Computed values

yttrium at the Σ5 (210)[001] symmetric tilt grain boundary in bcc molybdenum, one solute atom per 0.89 nm² | PBEsol (remark: only its sign in r2SCAN was checked against measurements) | Rice-Wang change in the work of separation per solute atom (negative if embrittling) (solute at its most stable site on either fracture surface): -2.10 eV
Ru substituting for Si at the (211) twin boundary in C11b MoSi2, one solute atom per 0.85 nm² | RPBE (remark: not checked against measurements) | Rice-Wang change in the work of separation per solute atom (negative if embrittling) (solute at its most stable site on either fracture surface): -0.13 eV
Mo substituting for W at the (211) twin boundary in C11b WSi2, one solute atom per 0.85 nm² | r2SCAN (remark: not checked against measurements) | Rice-Wang change in the work of separation per solute atom (negative if embrittling) (solute at its most stable site on either fracture surface): -0.13 eV | change in the work of separation per area (solute at its most stable site on either fracture surface): -0.02 J/m² | free-surface segregation energy from a substitutional site in bulk WSi2 (negative if bound) (solute at its most stable site on either fracture surface): -0.16 eV
Br at the Cu Σ3 (111)[1-10] symmetric tilt GB (fcc), one solute atom per 0.66 nm² | r2SCAN (remark: only its sign was checked against measurements) | Rice-Wang change in the work of separation per solute atom (negative if embrittling) (solute at its most stable site on either fracture surface): -4.24 eV | change in the work of separation per area (solute at its most stable site on either fracture surface): -1.02 J/m²
Ta substituting for Al at the coincidence interface of NiAl(110) with O-terminated α-quartz SiO2(0001), one solute atom per 1.74 nm², matched at 15:8 surface cells, rotated by 30°, SiO2 strained by 2.9% and 0.8% | RPBE (remark: the same calculation in r2SCAN missed its lab check; an idealized interface, with no sites tried inside the SiO2; the partner has distorted; the fracture surfaces are metastable; the conductor would break within itself first; the bare oxygen-rich face may have a lower form) | Rice-Wang change in the work of separation per solute atom (negative if embrittling) (solute on the NiAl fracture surface): 0.70 eV
C substituting for Si at the coincidence interface of tetragonal WSi2(110) with N-terminated TiN(111), one solute atom per 0.71 nm², matched at 4:9 surface cells, rotated by 0.2°, TiN strained by 1.2% and 0.4% | PBEsol (remark: the same calculation in r2SCAN missed its lab check; an idealized interface, with no sites tried inside the TiN; the fracture surfaces are metastable) | Rice-Wang change in the work of separation per solute atom (negative if embrittling) (solute on the TiN fracture surface): 0.39 eV
interstitial N at the coincidence interface of NiAl(110) with N-terminated wurtzite AlN(000-1), one solute atom per 0.93 nm², matched at 8:11 surface cells, rotated by 12.4°, AlN strained by 3.7% and -2.7% | RPBE (remark: the same calculation in r2SCAN missed its lab check; an idealized interface, with no sites tried inside the AlN; on the faces it's nearly two separate defects; the conductor would break within itself first) | Rice-Wang change in the work of separation per solute atom (negative if embrittling) (solute on the NiAl fracture surface): 0.02 eV
interstitial C at the coincidence interface of B20 CoSi(001) with TiN(001), one solute atom per 0.77 nm², matched at 4:9 surface cells, rotated by 0°, TiN strained by -2.4% and -2.4% | RPBE (remark: the same calculation in r2SCAN missed its lab check; an idealized interface, with no sites tried inside the TiN; the interface was relaxed in a higher electronic state; the host has moments that may be an artifact) | Rice-Wang change in the work of separation per solute atom (negative if embrittling) (solute on the TiN fracture surface): 1.06 eV
Zr-for-Al substitution at the Σ5 (310)[001] STGB of θ-CuAl2, one solute atom per 0.91 nm² | PBEsol (remark: not checked against measurements) | Rice-Wang change in the work of separation per solute atom (negative if embrittling) (solute at its most stable site on either fracture surface): 0.30 eV
fluorine at the Σ5 (310)[001] symmetric tilt grain boundary in fcc gold, one solute atom per 0.54 nm² | PBEsol (remark: only its sign in r2SCAN was checked against measurements) | Rice-Wang change in the work of separation per solute atom (negative if embrittling) (solute left where the cleavage finds it): -0.34 eV
Zn impurity in the Σ5 (001) twist GB of fcc Ir, one solute atom per 0.74 nm² | RPBE (remark: only its sign in r2SCAN was checked against measurements) | Rice-Wang change in the work of separation per solute atom (negative if embrittling) (solute left where the cleavage finds it): -0.48 eV
Pt at the Mo(110)/TiN(111) coincidence interface with Ti-terminated TiN, one solute atom per 0.98 nm², matched at 14:13 surface cells, rotated by 0.8°, TiN strained by 0.2% and -2.7% | r2SCAN (remark: this method missed its lab check; an idealized interface, with no sites tried inside the TiN) | Rice-Wang change in the work of separation per solute atom (negative if embrittling) (solute on the Mo fracture surface): -0.28 eV | change in the work of separation per area (solute on the Mo fracture surface): -0.05 J/m²
Ru substituted for Co in the [1-10]-tilt Σ9 (221) symmetric grain boundary of fluorite CoSi2, one solute atom per 1.27 nm² | PBEsol (remark: not checked against measurements; the fracture surfaces are metastable) | Rice-Wang change in the work of separation per solute atom (negative if embrittling) (solute at its most stable site on either fracture surface): -0.24 eV
Ta substituting for Si at the coincidence interface of Si-terminated CoSi2(111) with two sheets of graphene, one solute atom per 1.10 nm², matched at 3:7 surface cells, rotated by 10.9°, graphene strained by 0.1% and 0.1% | RPBE+D4 (remark: the same calculation in r2SCAN missed its lab check; an idealized interface, with no sites tried inside the graphene) | Rice-Wang change in the work of separation per solute atom (negative if embrittling) (solute on the CoSi2 fracture surface): 0.18 eV
Zr at the metal/ceramic-type coincidence boundary joining Rh(111) to the Si-terminated (111) face of 3C-SiC, one solute atom per 0.75 nm², matched at 4:3 surface cells, rotated by 30°, SiC strained by 0.7% and 0.7% | RPBE (remark: the same calculation in r2SCAN missed its lab check; an idealized interface, with no sites tried inside the SiC; the conductor would break within itself first; includes a transfer of charge that parted faces wouldn't have) | Rice-Wang change in the work of separation per solute atom (negative if embrittling) (solute on the SiC fracture surface): 2.21 eV
substitutional Cl at an Al site of the coincidence interface joining Al-terminated θ-phase CuAl2(001) to Ta-terminated WC-structured TaN(0001), one solute atom per 1.08 nm², matched at 3:15 surface cells, rotated by 15°, TaN strained by 0.1% and -3.7% | PBEsol (remark: the same calculation in r2SCAN missed its lab check; an idealized interface, with no sites tried inside the TaN; the fracture surfaces are metastable; the conductor would break within itself first) | Rice-Wang change in the work of separation per solute atom (negative if embrittling) (solute on the CuAl2 fracture surface): -2.49 eV
Sb on the Si site at the tetragonal MoSi2(110)/O-terminated α-quartz SiO2(0001) coincidence interface, one solute atom per 1.59 nm², matched at 9:7 surface cells, rotated by 19°, SiO2 strained by 4.4% and 4% | RPBE (remark: the same calculation in r2SCAN missed its lab check; an idealized interface, with no sites tried inside the SiO2; the partner has distorted; the conductor would break within itself first; the fracture surfaces are metastable; the bare oxygen-rich face may have a lower form) | Rice-Wang change in the work of separation per solute atom (negative if embrittling) (solute on the MoSi2 fracture surface): -1.64 eV
F segregant at the Ti-terminated Al(111)/TiN(111) coincidence interface, one solute atom per 0.90 nm², matched at 13:12 surface cells, rotated by 16.1°, TiN strained by -1.7% and -1.7% | PBEsol (remark: the same calculation in r2SCAN missed its lab check; an idealized interface, with no sites tried inside the TiN; the conductor would break within itself first; the fracture surfaces are metastable) | Rice-Wang change in the work of separation per solute atom (negative if embrittling) (solute on the TiN fracture surface): -2.17 eV
Nb at the coincidence interface of Ir(111) with Ti-terminated TiN(111), one solute atom per 1.02 nm², matched at 16:13 surface cells, rotated by 13.9°, TiN strained by 0.8% and 0.8% | PBEsol (remark: the same calculation in r2SCAN missed its lab check; an idealized interface, with no sites tried inside the TiN; the conductor would break within itself first) | Rice-Wang change in the work of separation per solute atom (negative if embrittling) (solute on the Ir fracture surface): -0.39 eV
W-site Cu at the commensurate WSi2(110)/TaN(0001) heterointerface, with tetragonal WSi2 and Ta-terminated TaN of WC type, one solute atom per 0.71 nm², matched at 4:9 surface cells, rotated by 0.2°, TaN strained by 3.1% and 2.3% | PBEsol (remark: the same calculation in r2SCAN missed its lab check; an idealized interface, with no sites tried inside the TaN; the conductor would break within itself first) | Rice-Wang change in the work of separation per solute atom (negative if embrittling) (solute on the WSi2 fracture surface): -0.71 eV
Co at the coincidence interface of Rh(111) with two sheets of graphene, one solute atom per 0.81 nm², matched at 13:16 surface cells, rotated by 13.9°, graphene strained by -1.6% and -1.6% | RPBE+D4 (remark: the same calculation in r2SCAN missed its lab check; an idealized interface, with no sites tried inside the graphene; its dispersion energy is unsure; its electronic state is unsure) | Rice-Wang change in the work of separation per solute atom (negative if embrittling) (solute on the Rh fracture surface): -0.02 eV
P substituting for Al at the coincidence interface of NiAl(110) with two sheets of graphene, one solute atom per 1.04 nm², matched at 9:20 surface cells, rotated by 30°, graphene strained by 0.8% and -1.2% | rev-vdW-DF2 (remark: the same calculation in r2SCAN missed its lab check; an idealized interface, with no sites tried inside the graphene) | Rice-Wang change in the work of separation per solute atom (negative if embrittling) (solute on the NiAl fracture surface): 0.02 eV
Hf at the coincidence interface of Mo(110) with bcc Ta(110), one solute atom per 0.63 nm², matched at 9:8 surface cells, rotated by 19.5°, Ta strained by 1.1% and 1.1% | PBEsol (remark: the same calculation in r2SCAN missed its lab check; an idealized interface, with no sites tried inside the Ta; an atom of the conductor has entered the other material) | Rice-Wang change in the work of separation per solute atom (negative if embrittling) (solute on the Mo fracture surface): -0.84 eV
Ag at the Rh(111)/α-Al2O3(0001) coincidence interface with Al-terminated α-Al2O3, one solute atom per 0.75 nm², matched at 3:1 surface cells, rotated by 30°, Al2O3 strained by -2.2% and -2.2% | PBEsol (remark: the same calculation in r2SCAN missed its lab check; an idealized interface, with no sites tried inside the Al2O3; the cell's two interfaces act on each other across the thin layer) | Rice-Wang change in the work of separation per solute atom (negative if embrittling) (solute on the Rh fracture surface): -0.67 eV